Within r²SCAN+rVV10, K3Y3PaS8 (R-3m) is found to have a nearest neighbours (Pa–S) of 2.74 Å, a nearest neighbours (Y–S) of 2.75 Å and a nearest neighbours (K–S) of 3.19 Å.
Within r²SCAN shifted to the HSE06 gap, Ra₂CePdO₆ (No. 225) is found to have an onset of direct absorption at 10 per μm of 3.62 eV, a direct absorption at 589 nm of 0.00 per μm and an efficiency of an ideal solar cell 0.5 μm thick by direct absorption of 2.6 %.
K₂Hg₂NiBr₈ (No. 2) was studied in r²SCAN+U+rVV10 shifted to the HSE06 gap, where its refractive index at long wavelengths equals 1.98, its electronic permittivity equals 3.92, its refractive index at 589 nm equals 2.06, its birefringence at long wavelengths equals 0.274, its birefringence at 589 nm equals 0.332 and its onset of direct absorption at 1 per μm equals 2.97 eV.
Sc5CSe2 (Pbam) was studied in r²SCAN, where its states at the Fermi level per eV per atom of its element (Sc 3d) equals 0.76, its states at the Fermi level per eV per atom of its element (C 2p) equals 0.097 and its states at the Fermi level per eV per atom of its element (Se 4p) equals 0.040.
Within HSE06, LaAcCuS₄ (No. 11) is found to have a calculated band gap of 0.00 eV.
Within r²SCAN, CaPtZn₃ (No. 63) is found to have an electrons per atom (filled shells, Pt 5d) of 9.5, a band centre from the Fermi level (filled shells, Pt 5d) of -3.19 eV, an electrons per atom (filled shells, Zn 3d) of 10 and a band centre from the Fermi level (filled shells, Zn 3d) of -7.46 eV.
Rb2VOF4 (Pna21) was studied in r²SCAN+U, where its site moments (V) equals 0.73 μB and its site moments (O) equals -0.11 μB.
Within r²SCAN, Mg₄Pt₇Ga₆ (No. 229) is found to have a states at the Fermi level per eV per atom of its element (Pt 5d) of 0.17, a states at the Fermi level per eV per atom of its element (Ga 4s) of 0.070 and a states at the Fermi level per eV per atom of its element (Ga 4p) of 0.44.